Calculated properties

Task: estimate the harmonic transition-state theory on r2SCAN+rVV10//rev-vdW-DF2 result for the reaction Ru(hfac)2(CO)2* → Ru(CF3C(O)CC(CF3)O)(hfac)(CO)2* + H* on Ru(0001) precovered with 13.2 Al per nm² (1.59 nm² cell, hfac: hexafluoroacetylacetonate) (remark: the same calculation in rev-vdW-DF2 missed its lab check on clean surfaces' barriers; the barrier may be too high, as the path starts above the reactants' lowest state; the surface itself rearranges; the layer rearranges into a higher form than its reference, and a lower one may exist; the search may have missed a lower arrangement of the layer; may be too fast, as any rise to the separated fragments isn't counted).
Answer: log10 of the probability of reaction per surface impingement from the gas at 300 °C 0.0

Q: What does harmonic transition-state theory on rev-vdW-DF2 give for CH$_3$CH$_2$I* → C$_2$H$_5$* + I* on Ir(111) at a MeCp precoverage of 1.9 nm⁻² (1.61 nm² cell) (remark: this method missed its lab check on clean surfaces' barriers; any barrier to entering the layer is left out; further bonds break past the saddle)?
A: The log10 of the reactive sticking probability at 300 °C, assuming no blocking by the layer is 0.0.

Q: What does harmonic transition-state theory on rev-vdW-DF2 give for HCOOH* → CHOH* + O* on Mo(110) already carrying 7.1 × 10¹⁴ CO/cm² (1.12 nm² cell) (remark: this method missed its lab check on clean surfaces' barriers; the barrier may be far too high, as the top wasn't joined to the reactant; any barrier to entering the layer is left out; no saddle, as the path falls straight to the products)?
A: The log10 of the reactive sticking probability at 300 °C, assuming no blocking by the layer is 0.0.

Q: What does harmonic transition-state theory on r2SCAN+rVV10//rev-vdW-DF2 give for the reaction Rh(EtCp)(cod)* → Rh(cyclo[CH2CH2CHCHCH2CHCHCH])(EtCp)* + H* on Rh(211) precovered with 11.2 H per nm² (1.78 nm² cell, cod: 1,5-cyclooctadiene) (remark: the same calculation in rev-vdW-DF2 missed its lab check on clean surfaces' barriers; the barrier may be too high, as the path starts above the reactants' lowest state; the slab's lower magnetic state isn't used; may be too fast, as any rise to the separated fragments isn't counted)?
A: The log10 of the reactive sticking probability at 300 °C, assuming no blocking by the layer is 0.0.